First-principles data

At the r2SCAN+rVV10 level, the (011) facet of potassium magnesium mercury sulfide (K2MgHg2S4) [Ibam] shows an ionization potential of 5.77 eV.

At the r2SCAN+rVV10 level, the (010) facet of BSBr [Pca21] shows an ionization potential of 6.74 eV.